DFT results

## Zr at the (11-21)[1-100] symmetric tilt grain boundary of hcp Ru, Ru substitutional site, 3.2 Å off the boundary plane, 1 solute/0.84 nm²
r²SCAN results
remark: this method missed its lab check
energy change on moving the solute from a substitutional site in bulk Ru to the segregation site: -0.09 eV

## Au-segregated Ru(0001)/α-quartz SiO₂(0001) coincidence interface, O-terminated, solute coverage 1 atom per 0.82 nm², 13:4 coincidence cell, 13.9° rotation, SiO₂ strained -0.9% and -0.9%
r²SCAN results
remark: not checked against measurements; an idealized interface, with no sites tried inside the SiO2
solute segregation energy to the lowest-energy site from a substitutional site in bulk Ru (negative if bound): -1.11 eV